{"compound": "amorphous InGaZnO4 with a low mass density of 5.53 g cm⁻³", "system": "O atom (bonded to 2 Ga and 1 Zn; 3.20 Å from the defect) at an O vacancy holding one H (charge -1; as H on metal; the missing O was bonded to 4 In; nearest metals In at 1.9 Å, In at 2.0 Å, In at 2.5 Å, In at 2.7 Å and Ga at 3.6 Å)", "method": "HSE06 on r2SCAN geometries", "remark": "such values missed their lab check; a learned potential made the glass; metals trap two of the electrons, and in HSE06 such forms are almost never as stable as charge +1; includes a lasting rearrangement of the glass", "NQCC C_Q for ¹⁷O [MHz]": 4.93}